rev-vdW-DF2 run on adsorbate-free α-Al2O3(0001), ordered monolayer of the phosphonic acid C6H7O3P (R-PO(OH)2 → RPO3H* + H*, R = phenyl, H* on a surface anion), surface density 2.56 molecules per nm², 1 in each cell (remark: this kind of calculation missed its lab check; protons moved, so the layer isn't quite the equation's product; includes a rearrangement of the surface) finished: monolayer thickness (from the uncoated surface's top atom to the molecules', not counting H) = 7.3 Å
rev-vdW-DF2 run on bare monoclinic HfO2(-111), ordered monolayer of the carboxylic acid C11H5F17O2 (R-COOH → RCOO* + H*, R = 1H,1H,2H,2H-perfluorodecyl, H* on a surface anion), 3.44 molecules per nm², 3 per cell (remark: this kind of calculation missed its lab check) finished: monolayer thickness (from the uncoated surface's top atom to the molecules', not counting H) = 13.3 Å